{"compound": "α-WB", "system": "grain-boundary-free, perfectly rough surfaces (p = 0), orientationally averaged", "method": "RPBE + a Boltzmann size-effect model", "remark": "not checked against measurements; its bulk resistivity comes from a calculation that missed its lab check", "thin-film resistivity at 295 K (5 nm thick) [μΩ cm]": 28.2, "thin-film resistivity at 295 K (10 nm thick) [μΩ cm]": 22.7, "thin-film resistivity at 295 K (20 nm thick) [μΩ cm]": 19.9, "thin-film resistivity at 295 K (50 nm thick) [μΩ cm]": 18.3}
{"compound": "CaNiIn₄ intermetallic", "space_group": "Cmcm, No. 63", "system": "(001) surface orientation, [100] transport direction, no grain boundaries, purely diffuse surface scattering", "method": "r2SCAN + a Boltzmann size-effect model", "remark": "not checked against measurements; its bulk resistivity comes from a calculation that missed its lab check", "thin-film resistivity at 295 K (5 nm thick) [μΩ cm]": 23.0, "thin-film resistivity at 295 K (10 nm thick) [μΩ cm]": 16.5, "thin-film resistivity at 295 K (20 nm thick) [μΩ cm]": 12.9}
{"compound": "WPt₂ intermetallic", "space_group": "Immm, No. 71", "system": "(111) surface orientation, [11̄0] transport direction, no grain boundaries, purely diffuse surface scattering", "method": "r2SCAN + a Boltzmann size-effect model", "remark": "not checked against measurements; its bulk resistivity comes from a calculation that missed its lab check", "thin-film resistivity at 295 K (5 nm thick) [μΩ cm]": 27.7, "thin-film resistivity at 295 K (10 nm thick) [μΩ cm]": 22.3, "thin-film resistivity at 295 K (20 nm thick) [μΩ cm]": 19.5}
{"compound": "molybdenum cobalt boride MoCo₂B₄", "space_group": "Immm, No. 71", "system": "(110) surface orientation, [11̄0] transport direction, no grain boundaries, purely diffuse surface scattering", "method": "r2SCAN + a Boltzmann size-effect model", "remark": "not checked against measurements; its bulk resistivity comes from a calculation that missed its lab check", "thin-film resistivity at 295 K (5 nm thick) [μΩ cm]": 24.4, "thin-film resistivity at 295 K (10 nm thick) [μΩ cm]": 17.1, "thin-film resistivity at 295 K (20 nm thick) [μΩ cm]": 13.2}